Calculated properties

We ran B3LYP on RbMgCrCl6 in P312 (alternating spin-up and spin-down (0001) planes) and found that its net moment is 0.00 μB per atom. When MgZn2-type PuOs2 ([1-100]–[11-20] shear strain: +1.5%) is calculated with GGA-PBEsol, the net moment is 1.47 μB per atom. We ran HSE on Mn2Fe3Al4 in P-3m1 (pressure: 12 GPa) (remark: doubtful) and found that its net moment is 1.14 μB per atom. When Sc5MnPd4 in P4/mmm (alternating spin-up and spin-down (001) planes) is calculated with GGA-PBEsol, the net moment is 0.00 μB per atom.